Calculated properties

monoclinic HfO2, Hf-site La (LaHf), charge +1, spin 1, about C1 symmetry, nucleus: Hf with 7 O at 2.04 to 2.18 Å, 2.04 Å from the atom with the most spin / DD-PBE0 on HSE06 geometries (remark: a lower, rearranged state exists; the isotropic part lacks core polarization) / isotropic component of the ¹⁷⁷Hf hyperfine tensor: -12.5 MHz / b(¹⁷⁷Hf) in A∥ = a + 2b: 0.36 MHz
Si(111) capped by a monolayer of Br, one on each topmost Si, etch step (*Si)2SiBr2 → the surface without it + SiBr2(g) (SiBr2 leaving; once the site has reacted with 1 HBr), surface unit cell of 1.15 nm² / r2SCAN+rVV10 (remark: includes the strain of a crowded layer; other bonds change too) / ΔE_ZPE for the activation barrier: -0.06 eV / zero-point energy correction to the reaction energy, products separated: -0.10 eV
W (110), bare, reaction MoCl5 → MoCl4* + Cl* at a full inhibitor layer of butanethiol (bound by BuSH → C4H9* + S* + ½ H2; 2.7 per nm²), less one molecule per cell,, 1.48 nm² surface unit cell / r2SCAN+rVV10 (remark: not checked against measurements) / reaction energy with the products still adsorbed, referenced to the separated reactants: -5.67 eV
wurtzite ZnO, Zn-site vanadium, net charge +3 e / r2SCAN (remark: such values missed their lab check) / O 1s core-electron binding energy shift ΔCEBE referenced to defect-free bulk (initial-state model, mean of 4 atoms at a distance of 1.7 Å from the defect centre): 2.82 eV / initial-state O 1s core-level binding energy shift relative to the pristine crystal for an atom 3.2 Å from the defect center: 1.33 eV
the first intermediate in the aqueous cleavage of the Si-Si bond of SiH2(OH)-SiH2F (a cluster model of silicon) by OH⁻, 3 further explicit waters, etchant at 1 mol/L, associative path; at this point: adduct / B3LYP-D4/C-PCM / Si–Si_LG distance (LG: leaving group): 2.286 angstrom
HfSiO4 (space group I41/amd), vacancy of O, net spin 0 μB at charge +2 and 1 μB at charge +1 / HSE06 (remark: one charge is never the lowest (negative U); such energies were too low in their lab check) / vertical emission energy for radiative capture of an electron by the defect in charge state +2: 1.46 eV / vertical excitation energy from the defect level to the CBM, initial charge state +1: 6.30 eV / vertical emission energy for radiative hole capture at charge state +1: 0.95 eV / vertical photoionization energy for hole emission from charge state +2: 5.79 eV
beta-Si3N4 (space group P63/m), interstitial N, in its lowest form at each charge / HSE06 (remark: it may have changed its form; not checked against measurements) / formation enthalpy change of the defect in charge state -1 with -2% equibiaxial strain in the (001) plane, Fermi energy at the valence-band edge: 122 meV / formation enthalpy change of the defect in charge state -1 with +2% equibiaxial strain in the (001) plane, Fermi energy at the valence-band edge: -707 meV
pseudomorphic Nb/Mo(100), 3-monolayer film / r2SCAN+rVV10 (remark: the slab's magnetism may be an artefact) / vacuum level relative to the Fermi level: 4.07 eV / minimum interatomic distance between the first monolayer and substrate Mo: 2.79 angstrom / q_Bader per atom (first layer): 0.36 e / absolute Hirshfeld spin moment per atom of the top layer: 0.00 μB / first moment of the top layer's d-projected DOS relative to E_F: 0.65 eV
polar orthorhombic (Pca21) ZrO2, (011) film at +3% biaxial strain, single domain, axis 1 the long one and 3 along the polarization as counted from fluorite / PBEsol (remark: not checked against measurements) / C44: 75 GPa / C55: 51 GPa / C66: 95 GPa
c-BAs, B-site Y (YB), neutral, off-site Y, vacancy–interstitial-like, defect concentration 1×10²⁰ cm⁻³, 300 K, RTA / r2SCAN + T-matrix and Boltzmann transport (remark: this method missed its lab check) / vibrational frequency below which modes carry 50% of the phonon heat flux: 1.6 THz / phonon MFP Λ at κ_cum/κ_L = 50%: 1100 nm
gas-phase ion-pair formation e⁻ + Si(iPr)Cl3 → Si(iPr)Cl2⁺ + Cl⁻ + e⁻ / CCSD(T)//ωB97X-D3(BJ) (remark: not checked against measurements) / thermochemical threshold at 0 K: 8.38 eV
aqueous cleavage of the Ge-Ge bond of GeH2(GeH3)-GeH3 (a cluster model of germanium) by HF with HCl, 3 further explicit waters, etchant at 1 mol/L, its parts already together, an alternative to the lowest path found, dissociative path / ωB97M-V/C-PCM//B3LYP-D4 (remark: this method missed its lab check; rough, as a constrained structure stands in for a saddle; ωB97M-V's barriers for Ge and SiGe are far above those from measured etch rates) / largest free energy barrier at 25 °C measured from the reactants or any preceding minimum: 189.1 kJ/mol